We ran r2SCAN on B on Si's site at the C core of the Lomer edge dislocation in SiC [F-43m] (Burgers vector 1/2⟨110⟩, line along ⟨110⟩, glide plane (001), core structure: 5/7 ring, one defect per 12.3 Å of line) (remark: this method missed its lab check in Si; the crystal between the cell's cores is strongly sheared) and found that its binding energy to the dislocation (positive = attractive) at a Fermi level 0.34 eV above the VBM is 1.82 eV and its binding energy to the dislocation (positive = attractive) at a Fermi level 1.66 eV above the VBM is 1.06 eV.